First-principles data

When CaTlO6I (P312) (on the lattice of BaTlO6I) is calculated with DFT-PBEsol (remark: doubtful: two programs disagree under PBEsol), the lowest optical phonon frequency at Γ (imaginary shown as negative) is -51.81 cm-1.

When the sodium platinum selenide Na2PtSe2 (Cmc2_1) (+2.4% strain applied along the [010] axis) is calculated with GW (G₀W₀@r2SCAN), the theoretical VBM–CBM gap is 2.1 eV.